Calculated properties

PBEsol on HSE06 geometries gives Al_Hf-V_O in HfZrO4 in #7 (polar orthorhombic phase, Hf and Zr in alternate (001) planes, charge 0, spin 1/2, on the O site with 2 Hf and 2 Zr at a mean 2.19 Å, about C1 symmetry, nucleus: Zr with 6 O at 2.04 to 2.28 Å, 3.45 Å from the atom with the most spin) (remark: hardly checked against measurements for such a metal; the orbital term is left out, and may be large; the isotropic part lacks core polarization) an axial ⁹¹Zr hyperfine coupling b (A∥ = a + 2b) of -8.45 MHz.